Calculations on a neutral O atom on N's site in N-adatom 2×2 surface of GaN(0001), covered with H (1.05 nm² surface cell) with r2SCAN+rVV10 (remark: this method missed its lab check; the polar slab has an unscreened field) yield a segregation energy from the sixth atomic layer to the second atomic layer, negative if favourable of -0.70 eV and an E(layer 4) − E(layer 6) of -0.30 eV.

With r2SCAN+rVV10, we obtain for a neutral P atom on Si's site in 4H-SiC(000-1) covered with H (0.98 nm² surface cell) (remark: this method missed its lab check) a segregation energy from the sixth atomic layer to the second atomic layer, negative if favourable of 0.19 eV and an E(layer 4) − E(layer 6) of 0.03 eV.

With rev-vdW-DF2//r2SCAN+rVV10, we obtain for a neutral C atom on N's site in clean InN(0001)-2×2 with In adatoms (1.30 nm² cell) (remark: r2SCAN+rVV10 missed its lab check; its electronic state is in doubt; the polar slab has an unscreened field) a segregation energy from the sixth atomic layer to the second atomic layer, negative if favourable of -0.65 eV and an E(layer 4) − E(layer 6) of -0.20 eV.

Calculations on a neutral As atom on N's site in clean (2×2)-reconstructed GaN(0001) with gallium adatoms (1.05 nm² surface cell) with rev-vdW-DF2//r2SCAN+rVV10 (remark: r2SCAN+rVV10 missed its lab check) yield a segregation energy from the sixth atomic layer to the second atomic layer, negative if favourable of -1.66 eV.

With r2SCAN+rVV10, we obtain for a neutral O atom on N's site in clean (2×2)-reconstructed InN(0001) with indium adatoms (1.30 nm² surface cell) (remark: this method missed its lab check; the polar slab has an unscreened field) a segregation energy from the sixth atomic layer to the second atomic layer, negative if favourable of -0.83 eV and an E(layer 4) − E(layer 6) of -0.14 eV.

Calculations on a neutral In atom on Ga's site in GaN(000-1) with adsorbed H (θ_H = 0.75 ML, cell area 1.05 nm²) with ωB97M-V//r2SCAN+rVV10 (remark: r2SCAN+rVV10 missed its lab check) yield a segregation energy from the sixth atomic layer to the second atomic layer, negative if favourable of -0.06 eV and an E(layer 4) − E(layer 6) of -0.08 eV.

With HSE06-D3(BJ)//r2SCAN+rVV10, we obtain for a neutral P atom on N's site in clean GaN(0001)-2×2 with Ga adatoms (1.05 nm² cell) (remark: r2SCAN+rVV10 missed its lab check) a segregation energy from the sixth atomic layer to the second atomic layer, negative if favourable of -1.27 eV.

With HSE06-D3(BJ)//r2SCAN+rVV10, we obtain for a neutral B atom on Si's site in H-covered 4H-SiC(000-1) (0.98 nm² cell) (remark: r2SCAN+rVV10 missed its lab check) a segregation energy from the sixth atomic layer to the second atomic layer, negative if favourable of -0.44 eV and an E(layer 4) − E(layer 6) of -0.02 eV.